1. amorphous boron silicon phosphorus oxide (Si/(B+Si+P) = 0.26, P/(B+Si+P) = 0.05): r2SCAN with HSE06's shift (remark: a learned potential made the glass) theoretical Tauc optical gap 7.90 eV, index of refraction at 633 nm 1.483
2. a-SiMgON (33.8 at.% Si, 3.8 at.% Mg, 44.3 at.% O and 18.1 at.% N): r2SCAN with HSE06's shift (remark: a learned potential made the glass) theoretical Tauc optical gap 5.46 eV, index of refraction at 633 nm 1.653
3. amorphous silicon boron oxide (B/(Si+B) = 0.16): r2SCAN with HSE06's shift (remark: a learned potential made the glass) theoretical Tauc optical gap 8.50 eV, index of refraction at 633 nm 1.454
4. amorphous tantalum bismuth oxide (Bi/(Ta+Bi) = 0.07): r2SCAN with HSE06's shift (remark: a learned potential made the glass) theoretical Tauc optical gap 4.61 eV, index of refraction at 633 nm 2.092
5. amorphous lanthanum zirconium niobium oxide (Zr/(La+Zr+Nb) = 0.26, Nb/(La+Zr+Nb) = 0.24): r2SCAN with HSE06's shift (remark: a learned potential made the glass) theoretical Tauc optical gap 4.77 eV, index of refraction at 633 nm 2.104
6. amorphous Ta58Al34Si8 oxide: r2SCAN with HSE06's shift (remark: a learned potential made the glass) theoretical Tauc optical gap 4.85 eV, index of refraction at 633 nm 1.890
7. amorphous silicon yttrium boron aluminum oxide (Y/(Si+Y+B+Al) = 0.25, B/(Si+Y+B+Al) = 0.13, Al/(Si+Y+B+Al) = 0.08): r2SCAN with HSE06's shift (remark: a learned potential made the glass) theoretical Tauc optical gap 6.52 eV, index of refraction at 633 nm 1.634
8. amorphous Ge10Sb7Te70S13: r2SCAN with HSE06's shift (remark: a learned potential made the glass; this method failed a lab check: Tauc gap, between like materials) theoretical Tauc optical gap 0.665 eV
9. a-SiMgBON (25.8 at.% Si, 12.1 at.% Mg, 3.8 at.% B, 36.2 at.% O and 22.2 at.% N): r2SCAN with HSE06's shift (remark: a learned potential made the glass) theoretical Tauc optical gap 5.21 eV, index of refraction at 633 nm 1.744
10. amorphous tantalum titanium zirconium oxide (Ti/(Ta+Ti+Zr) = 0.38, Zr/(Ta+Ti+Zr) = 0.12): r2SCAN with HSE06's shift (remark: a learned potential made the glass) theoretical Tauc optical gap 4.36 eV, index of refraction at 633 nm 2.211
11. a-Ge–Te–S (27 at.% Ge, 23 at.% Te and 50 at.% S): r2SCAN with HSE06's shift (remark: a learned potential made the glass; this method failed a lab check: Tauc gap, between like materials) theoretical Tauc optical gap 1.32 eV
12. amorphous silicon magnesium aluminum oxide (Mg/(Si+Mg+Al) = 0.28, Al/(Si+Mg+Al) = 0.22): r2SCAN with HSE06's shift (remark: a learned potential made the glass) theoretical Tauc optical gap 6.17 eV, index of refraction at 633 nm 1.575
13. amorphous lanthanum barium hafnium oxide (Ba/(La+Ba+Hf) = 0.2, Hf/(La+Ba+Hf) = 0.09): r2SCAN with HSE06's shift (remark: a learned potential made the glass) theoretical Tauc optical gap 4.65 eV, index of refraction at 633 nm 2.040
14. amorphous Sb28Ge10Se52S10: r2SCAN with HSE06's shift (remark: a learned potential made the glass; this method failed a lab check: Tauc gap, between like materials) theoretical Tauc optical gap 1.72 eV
15. amorphous Si79Ba21 oxynitride with 64% N: r2SCAN with HSE06's shift (remark: a learned potential made the glass) theoretical Tauc optical gap 4.37 eV, index of refraction at 633 nm 1.871
16. amorphous titanium hafnium lanthanum oxide (Hf/(Ti+Hf+La) = 0.3, La/(Ti+Hf+La) = 0.2): r2SCAN with HSE06's shift (remark: a learned potential made the glass) theoretical Tauc optical gap 4.22 eV, index of refraction at 633 nm 2.216
17. a-Ge–Sb–Se–S (7 at.% Ge, 43 at.% Sb, 8 at.% Se and 42 at.% S): r2SCAN with HSE06's shift (remark: a learned potential made the glass; this method failed a lab check: Tauc gap, between like materials) theoretical Tauc optical gap 1.17 eV
18. amorphous Sn52Si28W20 oxide: r2SCAN with HSE06's shift (remark: a learned potential made the glass) theoretical Tauc optical gap 3.82 eV, index of refraction at 633 nm 1.881
19. amorphous lutetium tantalum hafnium oxide (Ta/(Lu+Ta+Hf) = 0.32, Hf/(Lu+Ta+Hf) = 0.18): r2SCAN with HSE06's shift (remark: a learned potential made the glass) theoretical Tauc optical gap 5.00 eV, index of refraction at 633 nm 2.035
20. amorphous silicon boron potassium phosphorus oxide (B/(Si+B+K+P) = 0.22, K/(Si+B+K+P) = 0.2, P/(Si+B+K+P) = 0.08): r2SCAN with HSE06's shift (remark: a learned potential made the glass) theoretical Tauc optical gap 6.96 eV, index of refraction at 633 nm 1.458
21. a-HfScON (26.1 at.% Hf, 12.8 at.% Sc, 40.3 at.% O and 20.8 at.% N): r2SCAN with HSE06's shift (remark: a learned potential made the glass) theoretical Tauc optical gap 3.44 eV, index of refraction at 633 nm 2.360
22. a-SiPTeS (atomic ratio Si:P:Te:S = 20:10:50:20): r2SCAN with HSE06's shift (remark: a learned potential made the glass; this method failed a lab check: Tauc gap, between like materials) theoretical Tauc optical gap 0.984 eV
23. amorphous Bi37Ta34Zr29 oxide: r2SCAN with HSE06's shift (remark: a learned potential made the glass) theoretical Tauc optical gap 3.95 eV, index of refraction at 633 nm 2.285
24. a-SiBON (30.1 at.% Si, 7.5 at.% B, 44.3 at.% O and 18.1 at.% N): r2SCAN with HSE06's shift (remark: a learned potential made the glass) theoretical Tauc optical gap 4.96 eV, index of refraction at 633 nm 1.614